Computed values

| compound | space group | case | functional | remark | result |
|---|---|---|---|---|---|
| MoZn12 | Im-3 | - | optB88-vdW | - | density of states within about 0.4 eV of the Fermi energy 0.329 states/eV per atom |
| ReWS₂Te₂ | P3̄m1 | - | rev-vdW-DF2 | - | density of states within about 0.4 eV of the Fermi energy 0.393 states/eV per atom |
| TaW3Se8 | P-6m2 | - | vdW-DF-C09 | - | density of states within about 0.4 eV of the Fermi energy 0.202 states/eV per atom |
| ordered Hf₀.₂₅Zr₀.₇₅P | P6̄m2 | P-6m2 order with 20% unlike pairs | PBEsol | - | density of states within about 0.4 eV of the Fermi energy 0.291 states/eV per atom; total energy with respect to the P3̄m1-ordered phase -0.855 meV atom⁻¹ |
| AgTe₂O₅ | C2/c | +0.8% biaxial strain in the (001) plane | r2SCAN+D3(BJ) | - | density of states within about 0.4 eV of the Fermi energy 0.248 states/eV per atom; E(ε) − E(0) 0.509 meV atom⁻¹; avg. in-plane stress (+ = tension) 0.809 GPa |
| ordered SnS₁.₂₅Te₀.₇₅ | P3m1 | +1% uniaxial strain along [1-100] | r2SCAN+D3(BJ) | - | density of states within about 0.4 eV of the Fermi energy 0.239 states/eV per atom; E(ε) − E(0) 0.430 meV atom⁻¹; applied uniaxial stress (σ > 0 for tension) 0.664 GPa |
| HfGa2-type Al₂Ti | - | -2.4% biaxial strain in the (100) plane, other dimensions held | PBEsol | - | density of states within about 0.4 eV of the Fermi energy 0.433 states/eV per atom; E(ε) − E(0) 16.95 meV atom⁻¹; avg. in-plane stress (+ = tension) -7.461 GPa |
| PtSn₂TaS₈ | P2/m | -0.5% biaxial strain in the (001) plane | r2SCAN+rVV10 | doubtful: the average over energy may be far from the value at the Fermi level itself, and can even change the other way | density of states within about 0.4 eV of the Fermi energy 0.231 states/eV per atom |
| MnIr | P4/mmm | +2.4% shear strain between [110] and [001] | r2SCAN | - | density of states within about 0.4 eV of the Fermi energy 1.107 states/eV per atom; E(ε) − E(0) 3.798 meV atom⁻¹; stress in shear 3.689 GPa |
| Lu₆Se₅ | C2/m | - | HSE06 | - | density of states within about 0.4 eV of the Fermi energy 0.454 states/eV per atom |
| AlGa₂Te₄ | C2 | - | r2SCAN | doubtful: the cells may differ in a second way, such as a distortion that only some of them made, so their differences needn't come from the stated change | density of states within about 0.4 eV of the Fermi energy 0.451 states/eV per atom |
| Mn₂LaGeSi | I4mm | no spin | mBEEF | - | density of states within about 0.4 eV of the Fermi energy 1.218 states/eV per atom |
| NiTi₃MoSi₇ | Pmm2 | on the lattice of MoCo3NiSi7 | optPBE-vdW | - | density of states within about 0.4 eV of the Fermi energy 0.502 states/eV per atom |
| ordered NiGe₁.₅Si₀.₅ | Aem2 | - | v2-sregTM | - | density of states within about 0.4 eV of the Fermi energy 0.358 states/eV per atom |
| Al₃FeMn₂ | P4/mmm | -2% biaxial strain in the (001) plane | r2SCAN | - | density of states within about 0.4 eV of the Fermi energy 0.659 states/eV per atom; spin polarization ratio near the Fermi energy -18.90 %; largest on-site spin moment 2.471 Bohr magnetons |
| In₅Au₃Ag₃Pd | P3m1 | - | r2SCAN | - | density of states within about 0.4 eV of the Fermi energy 0.384 states/eV per atom |
| Mn2HgC | R-3m | spins parallel | PBEsol | - | density of states within about 0.4 eV of the Fermi energy 0.533 states/eV per atom; spin polarization ratio near the Fermi energy -14.32 %; largest on-site spin moment 2.226 Bohr magnetons |
| ordered TaW₄.₅Mo₀.₅ | P3̄m1 | +1.6% biaxial strain in the (11-20) plane | LAK | - | density of states within about 0.4 eV of the Fermi energy 0.359 states/eV per atom |
| WNb₂TaSe₈ | Pmm2 | - | HSE06+D3(BJ) | - | density of states within about 0.4 eV of the Fermi energy 0.392 states/eV per atom |
| Ag₃Fe₂Ge | P6₃/mmc | - | PBEsol | - | density of states within about 0.4 eV of the Fermi energy 0.766 states/eV per atom; spin polarization ratio near the Fermi energy -58.04 %; largest on-site spin moment 2.911 Bohr magnetons |
| In₆PBi₂Sb₃ | Cm | +2% uniaxial strain along [001] | MS1 | - | density of states within about 0.4 eV of the Fermi energy 0.089 states/eV per atom |
| ordered Hf₀.₇₅Ti₀.₂₅Te₂ | C2/m | - | SCAN+rVV10 | - | density of states within about 0.4 eV of the Fermi energy 0.315 states/eV per atom |
| CoSbS | P2₁/c | - | PBEsol | - | density of states within about 0.4 eV of the Fermi energy 0.295 states/eV per atom |
| In₅Au₃Ni₃Pd | P3m1 | - | PBEsol | - | density of states within about 0.4 eV of the Fermi energy 0.493 states/eV per atom |